Formula  Space group  Theory  Binding energy of the lowest direct exciton [eV]  Energy of the lowest bright exciton [eV]  Refractive index at 589 nm with excitons
GeH4  P2_12_12_1, #19  G0W0+BSE  1.072  8.373  1.635